Computed values

Calculations on a (1 1 0) slab of rutile-type SiO2 (d_slab = 8.9 Å) with PBE+D3 (remark: doubtful: it includes the strain energy of another functional's geometry) yield a surface energy per unit area of 1.73 J/m^2. When SiO2 (phase not stated) is measured, the mean surface energy is 0.307 J/m² (silica). With PBEsol, we obtain for kieserite-type MgH2SeO5 a calculated maximum gap around the Fermi energy of 3.680 eV and a calculated electronic gap between occupied and empty levels of 3.680 eV. Calculations on a (11-20) slab of InAlPAs [R3m] (d_slab = 6.1 Å) with PBEsol yield an ionization energy of 5.35 eV. With PET-OMat-S (machine-learned potential), we obtain for the neutral V_Rh defect in IrRh4Al5 [P4/m] (30-atom supercell, elemental reference states) a defect formation energy of 2.11 eV. Calculations on the (11-20) surface of CdZnTe2 [R3m] (4.4 Å film) with PBE yield an electron affinity (EA) of 2.76 eV. Calculations on a (11-20) slab of TaP [P-6m2] (d_slab = 11.5 Å) with PBEsol yield a density of electronic states g(E) within roughly 0.2 eV on either side of the Fermi level of 0.438 states/eV per atom. With HSE06@PBE, we obtain for a two-dimensional structure of InGaSe2 [R3m] (2 layers thick) (remark: doubtful) an electron affinity (EA) of 4.11 eV. With PBE+D3(BJ), we obtain for Ga2TeSe [P-6m2] a cell parameter a of 3.937 angstrom and a unit cell dimension c of 16.21 angstrom. Calculations on a (1 0 0) slab of In2GaP3 [I-4m2] (d_slab = 6.1 Å) with PBEsol yield a calculated E_g (direct) of 0.845 eV. Calculations on the neutral Zr_Hf defect (site 2 of 2) in Hf3ZrO8 [P-42m] (24-atom supercell, elemental reference states) with SevenNet-0+D3(BJ) (machine-learned potential) yield a defect formation energy of 0.64 eV. With LDA, we obtain for a (1 0 0) slab of KCdSb [P4/nmm] (d_slab = 11.9 Å) an ionization energy of 3.53 eV. With PBEsol, we obtain for delta-Al3Ni2 [P-3m1] a density of electronic states g(E) within roughly 0.2 eV on either side of the Fermi level of 0.263 states/eV per atom.